A neutral silver antisite on the indium site in InAgMg$_3$ (Pm-3m, no. 221) (30-atom supercell, referenced to the pure elements) was studied in HSE06 (remark: doubtful: it includes the strain energy of another functional's geometry), where its defect formation enthalpy ΔH$_f$ equals -0.4 eV.
A neutral native oxygen interstitial in NbBaP$_2$O$_8$ (C2/m, no. 12) (36-atom supercell, referenced to the pure elements) was studied in rMS-RPBEl (remark: doubtful: it includes the strain energy of another functional's geometry), where its defect formation enthalpy ΔH$_f$ equals -2.7 eV.
Within SevenNet-l3i5+D3(BJ) (machine-learned potential), a neutral vacant oxygen site (next to 2 Ta and 1 Ti) in Ta$_2$TiMgO$_8$ (C2, no. 5) (48-atom supercell, referenced to the pure elements) is found to have a defect formation enthalpy ΔH$_f$ of 5.1 eV.
A neutral palladium antisite on the antimony site in Pd$_2$SbTe$_3$ (P-3, no. 147) (36-atom supercell, referenced to the pure elements) was studied in HSE06 (remark: doubtful: it includes the strain energy of another functional's geometry), where its defect formation enthalpy ΔH$_f$ equals 0.1 eV.
Within vdW-DF2, a neutral Pd-on-Te antisite (site 2 of 2) in La4IrPdTe2 (P2/m) (32-atom cell, from the pure elements) (remark: doubtful: it includes the strain energy of another functional's geometry) is found to have a defect formation enthalpy ΔH$_f$ of 1.4 eV.
A neutral Ir-on-Rh antisite in Y2IrRh (P4/mmm) (32-atom cell, from the pure elements) was studied in HSE06 (remark: doubtful: it includes the strain energy of another functional's geometry), where its defect formation enthalpy ΔH$_f$ equals 0.2 eV.
Within r2SCAN, a neutral vacant magnesium site in Sn$_3$Mg (I4/mmm, no. 139) (32-atom supercell, Mg-rich conditions) (remark: doubtful) is found to have a defect formation enthalpy ΔH$_f$ of 0.4 eV.
Within r2SCAN, a neutral vacant gallium site (site 7 of 7) in AlGa$_7$As$_2$Sb$_6$ (Pm, no. 6) (32-atom supercell, referenced to the pure elements) is found to have a defect formation enthalpy ΔH$_f$ of 2.5 eV.
Within PET-MAD-S 1.6 (machine-learned potential), a neutral vacant hafnium site (site 1 of 2) in ordered Hf$_{0.75}$Zr$_{0.25}$Ru (Pmmm, no. 47) (32-atom supercell, referenced to the pure elements) is found to have a defect formation enthalpy ΔH$_f$ of 4.0 eV.
Within PBEsol, a neutral aluminum antisite on the zinc site (site 1 of 3) in AlZn$_4$Sr$_2$Ge$_3$ (P-4m2, no. 115) (30-atom supercell, referenced to the pure elements) is found to have a defect formation enthalpy ΔH$_f$ of 0.1 eV.
Within HSE06, a neutral Zr vacancy (3-fold site) in Zr4ZnO2 (P21/m) (28-atom cell, from the pure elements) (remark: doubtful: it includes the strain energy of another functional's geometry) is found to have a defect formation enthalpy ΔH$_f$ of 1.0 eV.
Within AM05, a neutral vacant fluorine site (next to 2 Li and 1 Mn) in MnLi$_2$F$_5$ (C2/c, no. 15) (32-atom supercell, referenced to the pure elements) (remark: doubtful: it includes the strain energy of another functional's geometry) is found to have a defect formation enthalpy ΔH$_f$ of 4.1 eV.
A neutral carbon interstitial in In$_3$Te (R-3m, no. 166) (28-atom supercell, referenced to the pure elements) was studied in LDA (remark: doubtful: it includes the strain energy of another functional's geometry), where its defect formation enthalpy ΔH$_f$ equals 2.9 eV.
A neutral calcium antisite on the magnesium site in Cu$_4$Mg$_2$Ca (I4/mmm, no. 139) (28-atom supercell, referenced to the pure elements) was studied in rVV10 (remark: doubtful: it includes the strain energy of another functional's geometry), where its defect formation enthalpy ΔH$_f$ equals 0.8 eV.
Within r2SCAN, a neutral I vacancy (5-fold site) in Li2SnI4 (P-1) (35-atom cell, from the pure elements) (remark: doubtful: it includes the strain energy of another functional's geometry) is found to have a defect formation enthalpy ΔH$_f$ of 2.2 eV.
A neutral N vacancy (next to 3 Al and 2 Sc) in ScAl2N3 (P-6m2) (48-atom cell, from the pure elements) was studied in r2SCAN+D3(BJ) (remark: doubtful: it includes the strain energy of another functional's geometry), where its defect formation enthalpy ΔH$_f$ equals 5.2 eV.
Within LDA, a neutral Al-on-Se antisite in AlSeAt (C2/m) (36-atom cell, from the pure elements) (remark: doubtful: it includes the strain energy of another functional's geometry) is found to have a defect formation enthalpy ΔH$_f$ of 4.0 eV.
Within MS1, a neutral vacant selenium site (3-fold site) in ThLi$_2$Cs$_2$Se$_4$ (C2/m, no. 12) (27-atom supercell, referenced to the pure elements) (remark: doubtful: it includes the strain energy of another functional's geometry) is found to have a defect formation enthalpy ΔH$_f$ of 4.8 eV.
A neutral Te-on-Zn antisite (site 4 of 6) in Zn6S3Se2Te (P3m1) (36-atom cell, from the pure elements) was studied in HSE06, where its defect formation enthalpy ΔH$_f$ equals 4.0 eV.
A neutral Bi vacancy in Ti4C3Bi (R-3m) (32-atom cell, from the pure elements) was studied in r2SCAN, where its defect formation enthalpy ΔH$_f$ equals -0.1 eV.
A neutral vacant palladium site (13-fold site) in Pd$_6$Y$_2$B (P4/mmm, no. 123) (36-atom supercell, referenced to the pure elements) was studied in optB88-vdW (remark: doubtful: it includes the strain energy of another functional's geometry), where its defect formation enthalpy ΔH$_f$ equals 1.8 eV.
A neutral vacant selenium site (site 3 of 5) in W$_2$Nb$_2$S$_3$Se$_5$ (Pm, no. 6) (24-atom supercell, referenced to the pure elements) was studied in rVV10, where its defect formation enthalpy ΔH$_f$ equals 3.0 eV.
A neutral silver antisite on the aluminum site (next to 2 Ag, 6 Al and 4 Cu) in Al$_2$CuAg$_2$ (Imm2, no. 44) (35-atom supercell, referenced to the pure elements) was studied in BEEF-vdW (remark: doubtful: it includes the strain energy of another functional's geometry), where its defect formation enthalpy ΔH$_f$ equals 0.4 eV.
A neutral tantalum antisite on the vanadium site in Mn$_3$V$_2$Ta (P4/mmm, no. 123) (24-atom supercell, referenced to the pure elements) was studied in MACE-MPA-0 (machine-learned potential), where its defect formation enthalpy ΔH$_f$ equals 0.1 eV.
Within r2SCAN+SOC, a neutral La vacancy (14-fold site) in La5Al2Sn (I4/mcm) (32-atom cell, from the pure elements) is found to have a defect formation enthalpy ΔH$_f$ of 1.9 eV.
Within optB88-vdW, a neutral hydrogen interstitial in GaCrMg$_{14}$ (P-6m2, no. 187) (32-atom supercell, referenced to the pure elements) (remark: doubtful: it includes the strain energy of another functional's geometry) is found to have a defect formation enthalpy ΔH$_f$ of -0.1 eV.
Within SevenNet-0 (machine-learned potential), a neutral vacant oxygen site (site 1 of 2) in PdLi$_2$TeO$_6$ (R3, no. 146) (40-atom supercell, referenced to the pure elements) is found to have a defect formation enthalpy ΔH$_f$ of 1.4 eV.
Within optB88-vdW, a neutral vacant tin site in Sn$_2$Zn$_3$MgO$_8$ (C2/m, no. 12) (28-atom supercell, referenced to the pure elements) (remark: doubtful: it includes the strain energy of another functional's geometry) is found to have a defect formation enthalpy ΔH$_f$ of 9.5 eV.
Within rev-vdW-DF2, a neutral vacant tin site in SnIrCa (P31m, no. 157) (27-atom supercell, referenced to the pure elements) (remark: doubtful: it includes the strain energy of another functional's geometry) is found to have a defect formation enthalpy ΔH$_f$ of 2.2 eV.
A neutral Ru vacancy in YRuIrSi2 (I-4m2) (25-atom cell, from the pure elements) was studied in MACE-MPA-0 (machine-learned potential), where its defect formation enthalpy ΔH$_f$ equals 2.0 eV.
A neutral Sn interstitial in SnSi3 (P-4m2) (32-atom cell, Si-rich) was studied in r2SCAN, where its defect formation enthalpy ΔH$_f$ equals 3.6 eV.
A neutral vacant selenium site (site 2 of 3) in TeSe$_5$ (C2, no. 5) (36-atom supercell, Te-rich conditions) was studied in PBEsol, where its defect formation enthalpy ΔH$_f$ equals 1.0 eV.